Simulation summary

When interstitial Mn in 3C-SiC (space group F-43m) (at the chemical-potential limit giving the lowest formation energy, Δμ(Mn) = -0.39 eV (elemental reference)) is calculated with r2SCAN with HSE06 band edges + a hydrogenic model with r2SCAN's band mass (remark: a lower state may be missing; not checked against measurements), the defect formation energy ΔHD,q (q = 0, EF = EV) is 6.05 eV. We ran r2SCAN with HSE06 band edges on a substitutional Ni impurity at the Ge site in zinc-blende GeSi (at the chemical-potential limit giving the lowest formation energy, Δμ(Ni) = -1.05 eV, Δμ(Ge) = 0 eV (elemental references)) (remark: not checked against measurements) and found that its defect formation energy ΔHD,q (q = 0, EF = EV) is 2.55 eV, its defect formation energy ΔHD,q (q = -1, EF = EV) is 3.05 eV, its defect formation energy ΔHD,q (q = -2, EF = EV) is 3.94 eV, its defect formation energy ΔHD,q (q = -3, EF = EV) is 5.46 eV and its midgap formation energy is 2.50 eV. We ran r2SCAN with HSE06 band edges on interstitial Pd in sinoite (Si₂ON₂) (at the chemical-potential limit giving the lowest formation energy, Δμ(Pd) = -0.25 eV (elemental reference)) (remark: a lower state may be missing; an unsure finite-size correction; not checked against measurements) and found that its defect formation energy ΔHD,q (q = +2, EF = EV) is -0.03 eV, its defect formation energy ΔHD,q (q = -3, EF = EV) is 21.03 eV and its defect formation energy ΔHD,q (q = -4, EF = EV) is 27.33 eV. When a substitutional Ga impurity at the Cd site in wurtzite CdSe (space group P6₃mc) (at the chemical-potential limit giving the lowest formation energy, Δμ(Ga) = 0 eV, Δμ(Cd) = -0.1 eV (elemental references)) is calculated with r2SCAN+rVV10 with HSE06 band edges (remark: not checked against measurements), the defect formation energy ΔHD,q (q = +1, EF = EV) is -1.09 eV and the midgap formation energy is -0.29 eV. We ran r2SCAN with HSE06 band edges on Be on Ga's site in β-Ga2O3 (space group C2/m) (on the 4i site with 4 O neighbours at a mean 1.85 Å, in the growth that favours it most, with chemical potentials relative to the elements of -4.85 eV for Be and -3.57 eV for Ga) (remark: not checked against measurements) and found that its defect formation energy ΔHD,q (q = +3, EF = EV) is 1.98 eV, its defect formation energy ΔHD,q (q = +1, EF = EV) is 1.68 eV, its defect formation energy ΔHD,q (q = -1, EF = EV) is 3.53 eV and its midgap formation energy is 1.43 eV. We ran r2SCAN with HSE06 band edges + a polaron self-interaction correction on interstitial P in zinc-blende AlAs (space group F-43m) (at the chemical-potential limit giving the lowest formation energy, Δμ(P) = -0.24 eV (elemental reference)) (remark: a lower state may be missing; not checked against measurements) and found that its defect formation energy ΔHD,q (q = 0, EF = EV) is 3.48 eV and its midgap formation energy is 3.48 eV. We ran r2SCAN with HSE06 band edges on Au on Ti's site in rutile TiO2 (space group P42/mnm) (in the growth that favours it most, with chemical potentials relative to the elements of 0 eV for Au and -7.76 eV for Ti) (remark: not checked against measurements) and found that its defect formation energy ΔHD,q (q = +1, EF = EV) is 1.59 eV, its defect formation energy ΔHD,q (q = 0, EF = EV) is 3.26 eV, its defect formation energy ΔHD,q (q = -1, EF = EV) is 4.91 eV, its defect formation energy ΔHD,q (q = -2, EF = EV) is 7.14 eV, its defect formation energy ΔHD,q (q = -3, EF = EV) is 9.58 eV and its midgap formation energy is 3.22 eV. When interstitial Al in zinc-blende GaP (μi = μi(pure element) for every species) is calculated with HSE06 (remark: a lower state may be missing; not checked against measurements), the defect formation energy ΔHD,q (q = +3, EF = EV) is 0.63 eV and the defect formation energy ΔHD,q (q = -1, EF = EV) is 6.25 eV. We ran r2SCAN with HSE06 band edges on a substitutional H impurity at the P site in zinc-blende BP (at the chemical-potential limit giving the lowest formation energy, Δμ(H) = -0.71 eV, Δμ(P) = -0.7 eV (elemental references)) (remark: the defect may not keep this charge in a larger cell; an unsure finite-size correction; not checked against measurements) and found that its defect formation energy ΔHD,q (q = -2, EF = EV) is 9.19 eV. We ran r2SCAN with HSE06 band edges on a substitutional Ge impurity at the B site in Al₇BN₈ (space group Cm) (ordered alloy, under the most favorable growth conditions for the defect, Δμ_Ge = 0 eV and Δμ_B = -1.72 eV relative to the elemental phases) (remark: the host itself is unstable; the chemical potentials are unsure; not checked against measurements) and found that its defect formation energy ΔHD,q (q = +1, EF = EV) is -4.02 eV, its defect formation energy ΔHD,q (q = -1, EF = EV) is 4.00 eV and its midgap formation energy is -1.48 eV. We ran r2SCAN+rVV10 with HSE06 band edges on interstitial Zn in AlSb (space group F-43m) (at the chemical-potential limit giving the lowest formation energy, Δμ(Zn) = 0 eV (elemental reference)) (remark: a lower state may be missing; not checked against measurements) and found that its defect formation energy ΔHD,q (q = +2, EF = EV) is 0.85 eV, its defect formation energy ΔHD,q (q = +1, EF = EV) is 1.05 eV, its defect formation energy ΔHD,q (q = 0, EF = EV) is 1.66 eV and its midgap formation energy is 1.66 eV. We ran r2SCAN with HSE06 band edges on interstitial Pt in ZnInGaO₄ (space group R3m) (at the chemical-potential limit giving the lowest formation energy, Δμ(Pt) = 0 eV (elemental reference)) (remark: a lower state may be missing; an unsure finite-size correction; not checked against measurements) and found that its defect formation energy ΔHD,q (q = +4, EF = EV) is -2.18 eV and its defect formation energy ΔHD,q (q = +3, EF = EV) is -0.91 eV. We ran r2SCAN with HSE06 band edges on a substitutional Zr impurity at the Be site in wurtzite BeO (at the chemical-potential limit giving the lowest formation energy, Δμ(Zr) = -0.15 eV, Δμ(Be) = -0.28 eV (elemental references)) (remark: not converged with the cell's size; an unsure finite-size correction; not checked against measurements) and found that its defect formation energy ΔHD,q (q = +2, EF = EV) is -4.41 eV, its defect formation energy ΔHD,q (q = -4, EF = EV) is 41.76 eV and its midgap formation energy is 5.16 eV. When a substitutional W impurity at the Hf site in HfZrO₄ (space group P2₁) (ordered alloy, under the most favorable growth conditions for the defect, Δμ_W = 0 eV and Δμ_Hf = -5.11 eV relative to the elemental phases) is calculated with r2SCAN with HSE06 band edges (remark: not checked against measurements), the defect formation energy ΔHD,q (q = -4, EF = EV) is 20.26 eV and the midgap formation energy is 0.19 eV. When a substitutional Rh impurity at the Si site in beta-Si₃N₄ (space group P6₃/m) (μi = μi(pure element) for every species) is calculated with HSE06 (remark: an unsure finite-size correction; a hybrid suits this metal reservoir poorly; not checked against measurements), the defect formation energy ΔHD,q (q = -5, EF = EV) is 27.64 eV. When interstitial P in HfO₂ (space group Pca2₁) (at the chemical-potential limit giving the lowest formation energy, Δμ(P) = 0 eV (elemental reference)) is calculated with r2SCAN with HSE06 band edges (remark: a lower state may be missing; not checked against measurements), the defect formation energy ΔHD,q (q = +3, EF = EV) is -4.15 eV, the defect formation energy ΔHD,q (q = +2, EF = EV) is 0.02 eV, the defect formation energy ΔHD,q (q = +1, EF = EV) is 2.73 eV, the defect formation energy ΔHD,q (q = 0, EF = EV) is 6.88 eV, the defect formation energy ΔHD,q (q = -1, EF = EV) is 10.21 eV and the defect formation energy ΔHD,q (q = -2, EF = EV) is 15.14 eV. We ran HSE06 on a substitutional B impurity at the O site in C-type Y₂O₃ (μi = μi(pure element) for every species) (remark: not checked against measurements) and found that its defect formation energy ΔHD,q (q = -1, EF = EV) is 13.56 eV and its defect formation energy ΔHD,q (q = -3, EF = EV) is 24.30 eV. When a substitutional Ga impurity at the Si site in alpha-quartz SiO₂ (space group P3₂21) (at the chemical-potential limit giving the lowest formation energy, Δμ(Ga) = -3.57 eV, Δμ(Si) = -6.86 eV (elemental references)) is calculated with r2SCAN with HSE06 band edges (remark: not converged with the cell's size; an unsure finite-size correction; not checked against measurements), the defect formation energy ΔHD,q (q = -3, EF = EV) is 20.50 eV. We ran r2SCAN with HSE06 band edges + a hydrogenic model with r2SCAN's band mass on interstitial Al in MgO (space group Fm-3m) (at the chemical-potential limit giving the lowest formation energy, Δμ(Al) = 0 eV (elemental reference)) (remark: a lower state may be missing; not checked against measurements) and found that its defect formation energy ΔHD,q (q = 0, EF = EV) is 11.72 eV. When interstitial Al in cubic diamond (C) (at the chemical-potential limit giving the lowest formation energy, Δμ(Al) = -0.47 eV (elemental reference)) is calculated with r2SCAN with HSE06 band edges (remark: a lower state may be missing; not checked against measurements), the defect formation energy ΔHD,q (q = +1, EF = EV) is 16.00 eV and the defect formation energy ΔHD,q (q = 0, EF = EV) is 18.15 eV. When interstitial Fe in cuprite (Cu₂O) (at the chemical-potential limit giving the lowest formation energy, Δμ(Fe) = -1.89 eV (elemental reference)) is calculated with r2SCAN with HSE06 band edges (remark: a lower state may be missing; not checked against measurements), the defect formation energy ΔHD,q (q = +2, EF = EV) is 2.47 eV, the defect formation energy ΔHD,q (q = +1, EF = EV) is 2.95 eV and the midgap formation energy is 3.96 eV. When a substitutional Na impurity at the Zn site in B4 ZnO (at the chemical-potential limit giving the lowest formation energy, Δμ(Na) = -1.72 eV, Δμ(Zn) = -2.18 eV (elemental references)) is calculated with r2SCAN with HSE06 band edges (remark: not checked against measurements), the defect formation energy ΔHD,q (q = -1, EF = EV) is 2.35 eV and the midgap formation energy is 1.08 eV. When Cl on N's site in InAl7N8 (space group Cm) (an ordered alloy, on the 2a site with 4 Al neighbours at a mean 1.94 Å, with chemical potentials relative to the elements of -1.95 eV for Cl and -0.2 eV for N) is calculated with r2SCAN with HSE06 band edges (remark: a lower state may be missing; not converged with the cell's size; not checked against measurements), the defect formation energy ΔHD,q (q = +2, EF = EV) is -1.11 eV and the midgap formation energy is 3.42 eV. We ran r2SCAN with HSE06 band edges on a substitutional Sr impurity at the Zr site in ZrO₂ (space group Pca2₁) (at the chemical-potential limit giving the lowest formation energy, Δμ(Sr) = -5.67 eV, Δμ(Zr) = -8.99 eV (elemental references)) (remark: not checked against measurements) and found that its defect formation energy ΔHD,q (q = 0, EF = EV) is 4.28 eV, its defect formation energy ΔHD,q (q = -2, EF = EV) is 6.33 eV and its midgap formation energy is 0.83 eV.